With r2SCAN+D3(BJ), we obtain for AsH₄P₃Ra₄ (R3m, rhombohedral) a conduction-band effective mass of 0.48 m₀.
Calculations on the cesium mercury telluride Cs₂HgTe₂ (I4/mmm, tetragonal) with r2SCAN+D3(BJ) yield a conduction-band effective mass of 0.42 m₀.
Calculations on Ir4P4Te3S (R3) with DFT-r2SCAN yield a conduction-band effective mass of 0.70 m₀.
Calculations on the titanium tin carbide TiSn₂C₃ (P6₃mc, hexagonal) with DFT-PBEsol yield a conduction-band effective mass of 0.77 m₀.
With r2SCAN+rVV10, we obtain for Li4CuNI2 (Immm) a conduction-band effective mass of 0.40 m₀.
Calculations on titanium(IV) nitride (Ti₃N₄) (C2/m, monoclinic) with optB86b-vdW yield a conduction-band effective mass of 0.56 m₀.
With DFT-PBEsol, we obtain for the barium strontium cadmium antimonide BaSrCdSb₂ (Cmc2₁, orthorhombic) a conduction-band effective mass of 0.25 m₀.
With DFT-PBEsol, we obtain for RbLaPbF6 (P3) (remark: doubtful) a conduction-band effective mass of 2.07 m₀.
With mTASK, we obtain for TaIrSi (F-43m) a conduction-band effective mass of 0.26 m₀.
With r2SCAN+rVV10, we obtain for calcium silicon nitride (CaSiN₂) (I4̄2d, tetragonal) a conduction-band effective mass of 1.35 m₀.
Calculations on the sodium lead iridium hydride NaPbIrH₆ (P3m1, trigonal) with DFT-PBEsol yield a conduction-band effective mass of 0.64 m₀.
Calculations on the potassium indium iodide K₄InI₅ (I4/m, tetragonal) with DFT-PBEsol yield a conduction-band effective mass of 0.42 m₀.
Calculations on ordered In₀.₅Ga₀.₅Se (Pmn2₁, orthorhombic) with DFT (LDA) yield a conduction-band effective mass of 0.15 m₀.
Calculations on ordered KSnSe₂.₅S₀.₅ (P1, triclinic) with DFT-r2SCAN yield a conduction-band effective mass of 0.57 m₀.
Calculations on ordered BaS₀.₂₅Se₀.₇₅ (Pmmm, orthorhombic) with r2SCAN+D3(BJ)-ATM (remark: doubtful) yield a conduction-band effective mass of 0.42 m₀.
With MGGAC, we obtain for intermetallic NaLaAuBi (F4̄3m, cubic) (remark: doubtful) a conduction-band effective mass of 0.16 m₀.